[VASP (PBE)] As impurity in the Si(001) surface at Sb chemical potential Δμ = −0.4 eV: surface free energy = 0.716 J/m², clearing chemical potential = -0.906 eV, mean surface stress ⟨f⟩ = -0.141 N/m, distance to the nearest phase boundary = 0.50 eV, energy of segregation = -1.10 eV